Calculations on a Ga atom (bonded to 4 O; 3.09 Å from the defect) at interstitial H (charge +1; as a hydroxyl; nearest metals Ga at 2.4 Å, In at 2.6 Å, Ga at 3.1 Å, Ga at 3.2 Å and In at 3.2 Å) in amorphous In-Ga oxide (In:Ga = 1:2) with r2SCAN (remark: such values missed their lab check; a learned potential made the glass; includes a lasting rearrangement of the glass) yield a ⁷¹Ga C_Q of -24.6 MHz and an asymmetry parameter η of the electric field gradient tensor of 0.80. With LAK on r²SCAN geometries, we obtain for a Ga atom (bonded to 4 O; 3.96 Å from the defect) at an O vacancy with one H 2.4 Å away (charge -1; as H on metal; the missing O was bonded to 4 Ga; the metals nearest to the vacant site are Ga at 1.2 Å, Ga at 1.5 Å, Ga at 3.2 Å, Ga at 3.4 Å and Ga at 3.4 Å) in amorphous Ga2O3 (remark: such values missed their lab check; a learned potential made the glass; metals trap two of the electrons) a ⁷¹Ga C_Q of 13.4 MHz. With r2SCAN, we obtain for a Ga atom (bonded to 5 O at 1.89 to 1.97 Å) in amorphous InGaO_x (In/Ga = 1/5) (defect-free, quenched sample 4) (remark: such values missed their lab check; a learned potential made the glass) a ⁷¹Ga C_Q of 19.7 MHz and an asymmetry parameter η of the electric field gradient tensor of 0.56. Calculations on a Ga atom (bonded to 4 O; 3.40 Å from the defect) at interstitial H (charge -1; as H on metal; nearest metals Ga at 1.6 Å, Zn at 1.8 Å, Ga at 2.9 Å, Ga at 3.2 Å and In at 3.4 Å) in a-InGaZnO (In:Ga:Zn = 3:2:1) with r2SCAN (remark: such values missed their lab check; a learned potential made the glass; usually not the lowest form at this charge) yield a ⁷¹Ga C_Q of 25.3 MHz and an asymmetry parameter η of the electric field gradient tensor of 0.47. With HSE06 on r²SCAN geometries, we obtain for a Ga atom (bonded to 4 O; 3.62 Å from the defect) at interstitial H (charge +1; as a hydroxyl; nearest metals Ga at 2.6 Å, Ga at 2.6 Å, In at 2.7 Å, Zn at 2.8 Å and Ga at 2.8 Å) in a-InGaZnO (In:Ga:Zn = 2:3:1) (remark: such values missed their lab check; a learned potential made the glass; includes a lasting rearrangement of the glass) a ⁷¹Ga C_Q of 21.0 MHz. Calculations on a Ga atom (bonded to 4 O at 1.84 to 1.89 Å) in amorphous GaZnO_x (Ga/Zn = 5/1) (defect-free, quenched sample 6) with HSE06 on r²SCAN geometries (remark: such values missed their lab check; a learned potential made the glass) yield a ⁷¹Ga C_Q of 16.7 MHz. With r2SCAN, we obtain for a Ga atom (with a share of the trapped electrons; neighbours O at 1.91, 1.95 and 1.95 Å; nearest metal Ga at 2.48 Å; 4.45 Å from the defect) at an O vacancy holding one H (charge -1; as H on metal; the missing O was bonded to 1 In and 3 Ga; nearest metals Ga at 1.8 Å, Ga at 2.0 Å, In at 2.5 Å, Ga at 2.5 Å and Ga at 3.1 Å) in a-InGaZnO (In:Ga:Zn = 1:4:1) (remark: such values missed their lab check; a learned potential made the glass; metals trap two of the electrons, and in HSE06 such forms are almost never as stable as charge +1) a ⁷¹Ga C_Q of -25.9 MHz and an asymmetry parameter η of the electric field gradient tensor of 0.52. With HSE06 on r²SCAN geometries, we obtain for a Ga atom (bonded to 4 O; 2.52 Å from the defect) at interstitial H (charge +1; as a hydroxyl; nearest metals Zn at 2.4 Å, Ga at 2.4 Å, Ga at 2.5 Å, Zn at 2.6 Å and Ga at 2.7 Å) in amorphous Ga-Zn oxide (Ga:Zn = 2:1) (remark: such values missed their lab check; a learned potential made the glass) a ⁷¹Ga C_Q of -11.6 MHz. Calculations on a Ga atom (neighbours O at 1.82, 1.86 and 1.90 Å; H at 1.58 Å; nearest metal Ga at 2.96 Å; 1.58 Å from the defect) at an O vacancy holding one H (charge +1; as H on metal; the missing O was bonded to 1 Ga and 2 Zn; nearest metals Ga at 1.7 Å, Zn at 2.0 Å, Zn at 2.1 Å, Ga at 3.0 Å and Zn at 3.4 Å) in amorphous GaZnO_x (Ga/Zn = 1/2) with HSE06 on r²SCAN geometries (remark: such values missed their lab check; a learned potential made the glass) yield a ⁷¹Ga C_Q of -17.3 MHz and an asymmetry parameter η of the electric field gradient tensor of 0.89. Calculations on a Ga atom (bonded to 4 O; 3.43 Å from the defect) at an O vacancy holding two H (charge 0; as two H on metals; the missing O was bonded to 1 Ga and 2 Zn; nearest metals Ga at 1.9 Å, Zn at 1.9 Å, Zn at 2.1 Å, Zn at 3.1 Å and Ga at 3.3 Å) in amorphous In-Ga-Zn oxide (In:Ga:Zn = 1:1:2) with HSE06 on r²SCAN geometries (remark: such values missed their lab check; a learned potential made the glass; the sign means little, as η is near 1) yield a ⁷¹Ga C_Q of -18.5 MHz. With HSE06 on r²SCAN geometries, we obtain for a Ga atom (bonded to 4 O; 2.94 Å from the defect) at an O vacancy holding one H (charge -1; as H on metal; the missing O was bonded to 1 Ga and 2 Zn; nearest metals Zn at 1.5 Å, Zn at 2.1 Å, Ga at 2.7 Å, Ga at 2.9 Å and Ga at 3.4 Å) in amorphous GaZnO_x (Ga/Zn = 1/1) (remark: such values missed their lab check; a learned potential made the glass; metals trap two of the electrons) a ⁷¹Ga C_Q of -11.3 MHz.